Calculated properties

HfCo4Ru (F-43m) was studied in r2SCAN meta-GGA, where its ε″ (interband, 3 eV) equals 23 and its ε″ (interband, 5 eV) equals 8.1. Within r2SCAN meta-GGA, Y2Pt6CuB (R-3m, No. 166) is found to have an ε″ (interband, 0.5 eV) of 61, an ε″ (interband, 0.75 eV) of 41, an ε″ (interband, 1 eV) of 26, an ε″ (interband, 1.25 eV) of 23, an ε″ (interband, 1.5 eV) of 25 and an ε″ (interband, 2 eV) of 25. Pd4AgSb (C2/m) was studied in r2SCAN meta-GGA, where its ε″ (interband, 0.5 eV) equals 86, its ε″ (interband, 0.75 eV) equals 47, its ε″ (interband, 1 eV) equals 34, its ε″ (interband, 1.25 eV) equals 27, its ε″ (interband, 1.5 eV) equals 21 and its ε″ (interband, 2 eV) equals 15. Within r2SCAN meta-GGA, Fe2RhPd3 (Cmmm, No. 65) is found to have an ε″ (interband, 0.5 eV) of 43, an ε″ (interband, 0.75 eV) of 38, an ε″ (interband, 1 eV) of 37, an ε″ (interband, 1.25 eV) of 40, an ε″ (interband, 1.5 eV) of 39 and an ε″ (interband, 2 eV) of 30. Within r2SCAN meta-GGA, La2CuGeN (P2_1/m, No. 11) is found to have an ε″ (interband, 0.5 eV) of 14, an ε″ (interband, 0.75 eV) of 14, an ε″ (interband, 1 eV) of 17, an ε″ (interband, 1.25 eV) of 14, an ε″ (interband, 1.5 eV) of 11 and an ε″ (interband, 2 eV) of 10. Within r2SCAN meta-GGA, Mg4Au2Ge (R-3m, No. 166) is found to have an ε″ (interband, 3 eV) of 7.2 and an ε″ (interband, 5 eV) of 3.9. Ba2IrPtZn6 (Fm-3m, No. 225) was studied in r2SCAN meta-GGA, where its ε″ (interband, 3 eV) equals 14 and its ε″ (interband, 5 eV) equals 7.4. MgTi2Sn (P4/mmm, No. 123) was studied in r2SCAN meta-GGA, where its ε″ (interband, 3 eV) equals 13 and its ε″ (interband, 5 eV) equals 11. Within r2SCAN meta-GGA, MgMnRh2C (P4/mmm, No. 123) is found to have an ε″ (interband, 0.5 eV) of 23, an ε″ (interband, 0.75 eV) of 24, an ε″ (interband, 1 eV) of 24, an ε″ (interband, 1.25 eV) of 22, an ε″ (interband, 1.5 eV) of 20 and an ε″ (interband, 2 eV) of 21. La3RhPd2InSn2 (Amm2, No. 38) was studied in r2SCAN meta-GGA, where its ε″ (interband, 3 eV) equals 13 and its ε″ (interband, 5 eV) equals 8.5. Within r2SCAN meta-GGA, ZrTa5Mo6 (Immm) is found to have an ε″ (interband, 3 eV) of 19 and an ε″ (interband, 5 eV) of 17. ordered LiMg0.5Hg1.5 (P4/mmm, No. 123) was studied in r2SCAN meta-GGA, where its ε″ (interband, 0.5 eV) equals 50, its ε″ (interband, 0.75 eV) equals 30, its ε″ (interband, 1 eV) equals 35, its ε″ (interband, 1.25 eV) equals 25, its ε″ (interband, 1.5 eV) equals 20 and its ε″ (interband, 2 eV) equals 14. Within r2SCAN+rVV10, BaCuSnSb (Cmcm, No. 63) is found to have an ε″ (interband, 3 eV) of 10 and an ε″ (interband, 5 eV) of 7.9. Mg7Ag2Zn2 (Imm2, No. 44) was studied in r2SCAN meta-GGA, where its ε″ (interband, 0.5 eV) equals 142, its ε″ (interband, 0.75 eV) equals 86, its ε″ (interband, 1 eV) equals 49, its ε″ (interband, 1.25 eV) equals 33, its ε″ (interband, 1.5 eV) equals 28 and its ε″ (interband, 2 eV) equals 15. YPtAu2 (I4/mmm) was studied in r2SCAN meta-GGA, where its ε″ (interband, 3 eV) equals 14 and its ε″ (interband, 5 eV) equals 7.9. YZrPd2 (Amm2, No. 38) was studied in r2SCAN meta-GGA, where its ε″ (interband, 0.5 eV) equals 67, its ε″ (interband, 0.75 eV) equals 50, its ε″ (interband, 1 eV) equals 37, its ε″ (interband, 1.25 eV) equals 23, its ε″ (interband, 1.5 eV) equals 18 and its ε″ (interband, 2 eV) equals 18. In2Po3 (Imm2, No. 44) was studied in r2SCAN+rVV10, where its ε″ (interband, 3 eV) equals 9.4 and its ε″ (interband, 5 eV) equals 9.2. CuTa2Se5 (Cmcm, No. 63) was studied in r2SCAN+rVV10, where its ε″ (interband, 3 eV) equals 8.3 and its ε″ (interband, 5 eV) equals 8.0. Within r2SCAN meta-GGA, Y3MgIn2 (Cmmm, No. 65) is found to have an ε″ (interband, 0.5 eV) of 15, an ε″ (interband, 0.75 eV) of 15, an ε″ (interband, 1 eV) of 19, an ε″ (interband, 1.25 eV) of 31, an ε″ (interband, 1.5 eV) of 33 and an ε″ (interband, 2 eV) of 26. TmCuAl (P-62m) was studied in r2SCAN meta-GGA, where its ε″ (interband, 0.5 eV) equals 47, its ε″ (interband, 0.75 eV) equals 37, its ε″ (interband, 1 eV) equals 30, its ε″ (interband, 1.25 eV) equals 24, its ε″ (interband, 1.5 eV) equals 24 and its ε″ (interband, 2 eV) equals 17. ScNiPdAl (F-43m, No. 216) was studied in r2SCAN meta-GGA, where its ε″ (interband, 3 eV) equals 9.5 and its ε″ (interband, 5 eV) equals 9.2. Within r2SCAN meta-GGA, Hf2TaSn (P4/mmm, No. 123) is found to have an ε″ (interband, 0.5 eV) of 32, an ε″ (interband, 0.75 eV) of 34, an ε″ (interband, 1 eV) of 27, an ε″ (interband, 1.25 eV) of 26, an ε″ (interband, 1.5 eV) of 28 and an ε″ (interband, 2 eV) of 19. Ba2Mg4InGe3 (P-4m2, No. 115) was studied in r2SCAN meta-GGA, where its ε″ (interband, 0.5 eV) equals 13, its ε″ (interband, 0.75 eV) equals 12, its ε″ (interband, 1 eV) equals 13, its ε″ (interband, 1.25 eV) equals 11, its ε″ (interband, 1.5 eV) equals 9.7 and its ε″ (interband, 2 eV) equals 12. Ba6O3NF2 (C2/m, No. 12) was studied in r2SCAN meta-GGA, where its ε″ (interband, 0.5 eV) equals 1.6, its ε″ (interband, 0.75 eV) equals 0.49, its ε″ (interband, 1 eV) equals 0.23, its ε″ (interband, 1.25 eV) equals 0.16, its ε″ (interband, 1.5 eV) equals 0.21 and its ε″ (interband, 2 eV) equals 0.84. Within r2SCAN+rVV10, Cs3Ag2BaBr9 (P-3m1, No. 164) is found to have an ε″ (interband, 3 eV) of 0.05 and an ε″ (interband, 5 eV) of 0.66. Within r2SCAN meta-GGA, K2Tl(CO3)2 (C2/m) is found to have an ε″ (interband, 0.5 eV) of 0.00, an ε″ (interband, 0.75 eV) of 0.01, an ε″ (interband, 1 eV) of 0.20, an ε″ (interband, 1.25 eV) of 0.41, an ε″ (interband, 1.5 eV) of 0.46 and an ε″ (interband, 2 eV) of 0.02. Within r2SCAN meta-GGA, Hf5Zr2N2 (C2/m) is found to have an ε″ (interband, 3 eV) of 12 and an ε″ (interband, 5 eV) of 7.2. Y2Rh3PdIn2 (P3m1) was studied in r2SCAN meta-GGA, where its ε″ (interband, 0.5 eV) equals 89, its ε″ (interband, 0.75 eV) equals 47, its ε″ (interband, 1 eV) equals 35, its ε″ (interband, 1.25 eV) equals 30, its ε″ (interband, 1.5 eV) equals 24 and its ε″ (interband, 2 eV) equals 18. Within r2SCAN meta-GGA, TiWSi (Pnma) is found to have an ε″ (interband, 3 eV) of 15 and an ε″ (interband, 5 eV) of 8.6. Within r2SCAN meta-GGA, ErPdP (Pnma, No. 62) is found to have an ε″ (interband, 0.5 eV) of 7.5, an ε″ (interband, 0.75 eV) of 9.2, an ε″ (interband, 1 eV) of 12, an ε″ (interband, 1.25 eV) of 9.4, an ε″ (interband, 1.5 eV) of 11 and an ε″ (interband, 2 eV) of 16. Within r2SCAN meta-GGA, SnSbO4 (I4_1md, No. 109) is found to have an ε″ (interband, 3 eV) of 0.40 and an ε″ (interband, 5 eV) of 2.4. La2PdAg3 (Pmm2) was studied in r2SCAN meta-GGA, where its ε″ (interband, 3 eV) equals 8.5 and its ε″ (interband, 5 eV) equals 5.2.